* Mn$_{4}$FeNi$_{5}$ (C2/m), neutral vacant Ni site (site 3 of 3), 30-site supercell, all Δμ = 0 relative to the elemental phases: SevenNet-0 (machine-learned potential) defect formation energy 0.98 eV
* HfZrCS (P-6m2), neutral C interstitial, 32-atom cell, from the pure elements: DFT-PBEsol defect formation energy 3.27 eV
* BeAs$_{2}$ (P2$_{1}$/c), neutral vacant As site (site 3 of 4), 48-atom host supercell, As-rich regime: DFT-HSE06 (remark: doubtful: it includes the strain energy of another functional's geometry) defect formation energy 3.01 eV
* Mn$_{2}$IrCo$_{2}$PtGa$_{2}$ (P-4m2), neutral Ga antisite on the Mn site, 32-site supercell, all Δμ = 0 relative to the elemental phases: r²SCAN+rVV10 defect formation energy 0.36 eV
* GaAlSb$_{2}$ (C222), neutral vacant Al site (site 1 of 2), 24-site supercell, all Δμ = 0 relative to the elemental phases: WC (remark: doubtful: it includes the strain energy of another functional's geometry) defect formation energy 2.24 eV
* InAl$_{3}$As$_{4}$ (I2$_{1}$2$_{1}$2$_{1}$), neutral As antisite on the In site, 32-site supercell, all Δμ = 0 relative to the elemental phases: SevenNet-0 (machine-learned potential) defect formation energy 1.11 eV
* Ni$_{3}$Cu$_{3}$Sn$_{2}$ (Pmmm), neutral vacant Ni site (next to 6 Cu, 2 Ni and 4 Sn), 32-site supercell, all Δμ = 0 relative to the elemental phases: DFT-r2SCAN defect formation energy 0.47 eV
* Cs$_{2}$SiH$_{6}$ (Fm-3m), neutral native H interstitial, 36-site supercell, all Δμ = 0 relative to the elemental phases: DFT (LDA) (remark: doubtful: it includes the strain energy of another functional's geometry) defect formation energy 1.06 eV
* Ti3Nb2 (I4/mmm), neutral H interstitial, 25-atom cell, Nb-rich: DFT-PBEsol defect formation energy -0.62 eV
* CaAg6In6 (C2/m), neutral In vacancy (site 2 of 3), 26-atom cell, from the pure elements: DFT (LDA) (remark: doubtful: it includes the strain energy of another functional's geometry) defect formation energy 1.50 eV
* Ir3Pt (I4/mmm), neutral Ir vacancy (site 2 of 2), 32-atom cell, Pt-rich: DFT-r2SCAN defect formation energy 1.13 eV
* La2AgCu3As4 (P-4m2), neutral Cu vacancy (4-fold site), 30-atom cell, from the pure elements: DFT-PBEsol (remark: doubtful) defect formation energy -0.10 eV
* Sb6Se2Te7 (Cm), neutral Te-on-Se antisite (6-fold site), 45-atom cell, from the pure elements: r²SCAN+D3(BJ) defect formation energy 0.34 eV
* NbW$_{3}$Se$_{6}$Te$_{2}$ (Pm), neutral Li interstitial, 24-site supercell, all Δμ = 0 relative to the elemental phases: r²SCAN+rVV10 (remark: doubtful: the cells may differ in a second way, such as a distortion that only some of them made, so their differences needn't come from the stated change) defect formation energy -1.22 eV
* CdHg$_{3}$S$_{2}$Te$_{2}$ (R3m), neutral Hg antisite on the Cd site, 32-site supercell, all Δμ = 0 relative to the elemental phases: r²SCAN+D3(BJ)+SOC (remark: doubtful: it includes the strain energy of another functional's geometry) defect formation energy 0.62 eV
* Sn$_{3}$PtS$_{8}$ (R-3m), neutral Pt antisite on the S site (next to 3 Sn), 24-site supercell, all Δμ = 0 relative to the elemental phases: HSE06+D3(BJ) (remark: doubtful: it includes the strain energy of another functional's geometry) defect formation energy 1.81 eV